According to r2SCAN, (111)-twinned MnP-type NiSi with Ni replaced by Cu at the twin boundary (solute coverage of 2.63 nm⁻²) has a minimum Cu-Si distance of 2.38 angstrom, a minimum Cu-Ni distance of 2.58 angstrom and an extra boundary-normal displacement of the grains compared with the clean boundary (positive = expansion) of 0.04 angstrom.